With PBEsol ΔSCF on r2SCAN+rVV10 geometries, we obtain for a C atom (bonded to 3 H and O; one of 4 alike) of intact adsorbed Hf(OMe)4 on α-cristobalite SiO2 (101) with silanol number αOH = 4.9 nm⁻² (single silanols) (adsorbed at an areal density of 0.61/nm²) (remark: its lab check passed, but had no case like this) a binding energy Eb of the carbon 1s level with respect to the vacuum level of the surface without adsorbates (calibrated to one measured line) of 291.32 eV.
Calculations on the reaction CH3CH2C* → CH3CHC* + H* on Si-terminated ZrSi2(021) (axes c < a < b) with RPBE//rev-vdW-DF2 (remark: not checked against measurements) yield a reaction energy with each species adsorbed separately of 0.28 eV.
With r2SCAN with HSE06 band edges, we obtain for Ag_{Zr} in O2 Zr1 [P4_2/nmc, No. 137] a highest stable charge state of 1 e and a lowest stable defect charge state of -3 e.
Calculations on one H atom captured in an O vacancy in a-InGaZnO_x (In:Ga:Zn = 3:2:1) (charge -1, with H bonded to Ga at 1.66 Å, Zn at 1.83 Å, In at 2.30 Å, and 2.43 Å from the nearest O) with r²SCAN (remark: a learned potential made the glass; this method's wavenumbers just missed their lab check) yield a largest harmonic wavenumber of the hydrogen vibrations of 1626 cm-1 and a QTAIM charge of H of -0.49 e.